Calculated properties

| compound | symmetry | system | functional | remark | result |
|---|---|---|---|---|---|
| HgRbLiTe | F-43m | - | DFT-HSE06 | - | theoretical lowest direct band-gap energy E_dir 1.930 eV; median energy of optical excitations 3.720 eV |
| Co4LuY3 | Cm | - | r2SCAN+SOC | - | volume per atom 19.7 Å³ per atom |
| SnGeCO6 | P312 | - | DFT-PBEsol | - | theoretical E_gap 0.94 eV |
| CuIrTa | Imm2 | - | DFT-HSE06 | - | lowest zone-centre optic mode frequency (negative when imaginary) 110.4 cm⁻¹ |
| NaPt2S3 | R-3m | - | evGW0@r2SCAN | - | theoretical E_gap 1.94 eV |
| Cd2Sr2SiGe | P4mm | on the lattice of Sr2Mg2SiGe | DFT-r2SCAN | - | density of states within about 0.2 eV of the Fermi energy 0.183 states/eV per atom |
| MoGeP | P4/nmm | - | vdW-DF-cx | doubtful: it includes the strain energy of another functional's geometry | ΔHf -0.10 eV per atom |
| In3N2P | P3m1 | +3% uniaxial strain along [11-20] | DFT (LDA) | - | density of states within about 0.4 eV of the Fermi energy 0.076 states/eV per atom |
| Zn3Cd4S5Te2 | R3m | -1% biaxial strain in the (0001) plane | DFT-r2SCAN | - | energy relative to the unstrained structure 1.507 meV atom⁻¹; direction-averaged in-plane stress σip (positive for tension) -0.961 GPa |
| AlPSiS | P3m1 | - | PET-OMat-S+D3(BJ) (machine-learned potential) | - | ΔHf -0.54 eV per atom |
| Pt2Si2S3O3 | Cm | - | DFT-HSE06 | - | theoretical E_gap 2.49 eV |
| SnC | Cm | - | DFT-r2SCAN | - | density of states within about 0.4 eV of the Fermi energy 0.200 states/eV per atom; Γ-point frequency of the computational cell's topmost phonon branch 978.3 cm⁻¹ |
| BaAs | C2/m | on the lattice of BaP | DFT-PBEsol | - | average nearest-neighbour interatomic distance 2.769 angstrom; average As-site bond length (first coordination sphere) 2.446 angstrom |
| KRbO2 | C2/c | +2.25% uniaxial strain along [001], other dimensions held | DFT-r2SCAN | without LO-TO splitting | highest phonon wavenumber at q = 0 (without LO–TO splitting) 830 cm⁻¹ |
| PtLa2CaN | P4/mmm | - | DFT-HSE06 | - | volume per atom 23.6 Å³ per atom |
| AcCsSe2 | P63/mmc | on the lattice of CsAcS2 | DFT-r2SCAN | - | theoretical E_gap 2.72 eV |